DFT results

compound, system, theory, remark, energy relative to the F adatom [eV]
interstitial F in the subsurface region of the N-terminated ε-TaN (10-11) surface, "most favorable subsurface site in the top 2.15 Å for the most weakly adsorbed atom at a coverage of 4.8 F atoms per nm² (4 per supercell), the rest left on the surface", BEEF-vdW on rescaled rev-vdW-DF2 geometries, "the same calculation in rev-vdW-DF2 missed its lab check on pure metals; metastable, as a structure with a displaced host atom lies lower", 3.91